Calculated properties

At the r²SCAN+rVV10 level, the reaction Ge2H6(g) → GeH3* + GeH3* (dissociative adsorption) at the two atoms of one dimer (bare Ge and bare Ge) on otherwise hydrogen-covered Ge0.875Sn0.125(001)-(2×1) surface, epitaxially strained to the Ge lattice parameter (−1.9%) (2.56 nm² cell) (remark: one random arrangement of the alloy) shows a d(Ge–Ge) in the product, shorter of two new bonds of 2.42 Å and a final-state Ge–Ge bond length for the longer of the two newly formed bonds of 2.42 Å.
According to r²SCAN+rVV10, the reaction Ge-H* + GeCl4 → Ge-GeCl3* + HCl on Ge(100)-(2×1), with one H on each dimer atom (1.28 nm² cell) has a length of the new Ge-Ge bond in the product of 2.44 Å.
According to r²SCAN+rVV10, the reaction Ge2H6(g) + H* → GeH3* + GeH4(g) (exchange with a surface group; the molecule's Ge atom gives one of its own H atoms to the leaving group, and takes the surface's) at a surface Ge atom next to Si on H-covered Si(001)-2×1 (2.36 nm² cell) has a d(Ge-Ge) of the new bond, product of 2.41 Å and a Ge-H internuclear distance across the new bond in the optimized product structure of 1.53 Å.